## gas-phase oxygen transfer Ru(tmm)(CO)2 + N2O → RuO(tmm)(CO)2 + N2, tmm: trimethylenemethane
r2SCAN-D4//ωB97X-D3(BJ) results
remark: the same calculation in ωB97M-V missed its lab check on activation energies
ΔH‡ (298 K, singlet path, vs. separated reactants): 103.6 kJ/mol